Simulation summary

r2SCAN+rVV10 gives Rb2TaNiSe4 [C2/c] (remark: the magnetic order is undecided) a magnetic moment of 0.12 μB per atom. r²SCAN gives interstitial Zn in rock-salt CdS [Fm-3m] (remark: sensitive to the k-mesh, may include the filling of a band) a binding energy for single-Zn insertion of -1.11 eV and a single-Zn insertion potential of -0.55 V. r²SCAN gives Mg8B56N [Pmm2] (no spin) a formation enthalpy of -0.14 eV/atom. r²SCAN predicts that MgNb3Ru4 [I4/mmm] has a formation enthalpy of -0.37 eV/atom. r²SCAN gives the (111) LuPt3B surface [P4mm] a surface energy of 1.54 J m⁻². r2SCAN+rVV10 gives a (001)-oriented surface of PdH6C4O4 (palladium acetate) [P21/m] an ionisation energy of 3.61 eV. r²SCAN predicts that ZnSnF6 (zinc hexafluorostannate) [R-3] has a density ρ of 4.66 g/cc, a decomposition energy ΔEd (compound minus competing phases) of -78 meV atom⁻¹ and an atomization energy per atom of 3.90 eV/atom. HSEsol predicts that NiSn7Ge16O48 [C2] has a volume per atom of 12.8 A^3/atom. r²SCAN predicts that the (110) surface of Mn5Co3 [Cmmm] has a WF of 3.89 eV. r²SCAN gives BiCu3S4 [Pmn21] a volume per atom of 20.2 A^3/atom. r²SCAN predicts that Ca4Au5Ge3 [Cm] has a bulk elastic modulus of 75 GPa. r2SCAN+U+rVV10 gives Zr5Sn5O14 [P1] a density ρ of 5.87 g/cc and a decomposition energy ΔEd (compound minus competing phases) of 275 meV atom⁻¹.